Computed values

Formula	Space group	Theory	Remark	Energy of mixing from TaNb2Mo5 and TaTi2Mo5 in the I4/mmm structure [meV/atom]
TaTiNbMo5	Fmm2	r2SCAN+SOC	doubtful: it includes the strain energy of another functional's geometry	-10.30